First-principles data

With LAK on r²SCAN geometries, we obtain for an In atom (bonded to 6 O at 2.12 to 2.24 Å) in amorphous In-Ga-Zn oxide (In:Ga:Zn = 2:1:1) (defect-free, quenched sample 1) (remark: such values missed their lab check, which had only other elements; a learned potential made the glass) a ¹¹⁵In C_Q of 120 MHz.
With HSE06 on r²SCAN geometries, we obtain for an In atom (bonded to 5 O at 2.04 to 2.27 Å) in amorphous InGaZnO4 of low density (4.75 g/cm³) (defect-free, quenched sample 3) (remark: such values missed their lab check, which had only other elements; a learned potential made the glass) a ¹¹⁵In C_Q of -146 MHz.
Calculations on an In atom (bonded to 5 O at 2.04 to 2.31 Å) in amorphous In-Ga-Zn-O (In:Ga:Zn = 4:1:1) (defect-free, quenched sample 2) with r²SCAN (remark: such values missed their lab check, which had only other elements; a learned potential made the glass) yield a ¹¹⁵In C_Q of -172 MHz and a quadrupolar asymmetry parameter ηQ of 0.55.
With r²SCAN, we obtain for an In atom (bonded to 6 O at 2.14 to 2.36 Å) in amorphous ternary oxide containing indium and zinc in a mole ratio of 1 to 3 (defect-free, quenched sample 4) (remark: such values missed their lab check, which had only other elements; a learned potential made the glass) a ¹¹⁵In C_Q of -176 MHz and a quadrupolar asymmetry parameter ηQ of 0.86.
With r²SCAN, we obtain for an In atom (bonded to 5 O; 2.55 Å from the defect) at interstitial H (charge -1; as a hydroxyl; nearest metals In at 2.6 Å, In at 2.7 Å, In at 2.8 Å, In at 2.8 Å and Zn at 3.1 Å) in amorphous In-Ga-Zn-O (In:Ga:Zn = 4:2:3) (remark: such values missed their lab check, which had only other elements; a learned potential made the glass; it may ionize in a larger cell; metals trap two of the electrons, and in HSE06 such forms are almost never as stable as charge +1; includes a lasting rearrangement of the glass) a ¹¹⁵In C_Q of 363 MHz and a quadrupolar asymmetry parameter ηQ of 0.31.
Calculations on an In atom (bonded to 6 O at 2.11 to 2.25 Å) (the higher in coupling of 2 such) in In2O3 (amorphous) (defect-free, quenched sample 4) with r²SCAN (remark: such values missed their lab check, which had only other elements; a learned potential made the glass) yield a ¹¹⁵In C_Q of 182 MHz and a quadrupolar asymmetry parameter ηQ of 0.65.
Calculations on an In atom (bonded to 6 O; to 5 O without the defect; 2.66 Å from the defect) at interstitial H (charge +1; as a hydroxyl; nearest metals In at 2.6 Å, Zn at 2.7 Å, In at 2.7 Å, In at 2.7 Å and In at 2.8 Å) in amorphous In-Ga-Zn oxide (In:Ga:Zn = 2:1:2) with LAK on r²SCAN geometries (remark: such values missed their lab check, which had only other elements; a learned potential made the glass; the sign means little, as η is near 1) yield a ¹¹⁵In C_Q of 205 MHz.
Calculations on an In atom (neighbours O at 2.03, 2.04, 2.08 and 2.12 Å; nearest metal In at 3.22 Å; 2.35 Å from the defect) at an O vacancy (charge +2; the missing O was bonded to 4 In; nearest metals In at 2.4 Å, Ga at 2.4 Å, In at 2.6 Å, In at 2.7 Å and In at 2.7 Å) in amorphous In-Ga-Zn oxide (In:Ga:Zn = 3:1:1) with LAK on r²SCAN geometries (remark: such values missed their lab check, which had only other elements; a learned potential made the glass; the structure isn't a minimum in HSE06; the sign means little, as η is near 1) yield a ¹¹⁵In C_Q of 264 MHz and a quadrupolar asymmetry parameter ηQ of 0.98.
With r²SCAN with semicore states, we obtain for an In atom (bonded to 6 O at 2.13 to 2.22 Å) in amorphous In-Ga-Zn-O (In:Ga:Zn = 10:1:1) (defect-free, quenched sample 3) (remark: such values missed their lab check, which had only other elements; a learned potential made the glass) a ¹¹⁵In C_Q of 158 MHz.